Computed values

We ran HSE06 hybrid DFT on NiPd3Ag (C2/c) and found that its density of states within about 0.4 eV of the Fermi level is 0.357 states/eV per atom, its spin polarisation near the Fermi level is -35.10 % and its largest spin moment on one atom is 1.566 μB.
We ran r²SCAN+SOC on Ti3ZrHf2N6 (C2/m) (+0.8% axial strain in the [100] direction) and found that its density of states within about 0.4 eV of the Fermi level is 0.387 states/eV per atom, its energy relative to the unstrained cell is 0.825 meV/atom and its uniaxial stress, positive in tension is 3.126 GPa.
When InAlZnZr (Pmmm) is calculated with r2SCAN meta-GGA, the density of states within about 0.4 eV of the Fermi level is 0.251 states/eV per atom, the highest zone-centre vibration of the computed cell is 314.6 cm⁻¹ and the energy of mixing from ZrZnAl2 and ZrZnIn2 in the P4/mmm structure is 26.02 meV/atom.
When CuAu-I-type PdMn (-1.5% axial strain in the [110] direction) is calculated with r2SCAN meta-GGA, the density of states within about 0.4 eV of the Fermi level is 0.429 states/eV per atom, the highest zone-centre vibration of the computed cell is 213.2 cm⁻¹, the largest spin moment on one atom is 4.267 μB, the energy relative to the unstrained cell is 1.762 meV/atom and the uniaxial stress, positive in tension is -2.516 GPa. When unstrained PdMn (CuAuI type, P4/mmm) is measured, the ordered moment is 4.4 μB (for Mn, 298 K, neutron diffraction).
When RuPd2NiGe2 (P-4m2) is calculated with vdW-DF3-opt1, the density of states within about 0.4 eV of the Fermi level is 0.822 states/eV per atom.
When Ge2Si5C (Amm2) is calculated with r2SCAN meta-GGA, the density of states within about 0.4 eV of the Fermi level is 0.071 states/eV per atom.
We ran rMS-RPBEl on AgZn5Au2La4 (Fmm2) and found that its density of states within about 0.4 eV of the Fermi level is 0.813 states/eV per atom.
When AuCoCaGe2 (F222) is calculated with DFT-LDA, the density of states within about 0.4 eV of the Fermi level is 0.676 states/eV per atom, the spin polarisation near the Fermi level is -22.88 % and the largest spin moment on one atom is 0.954 μB.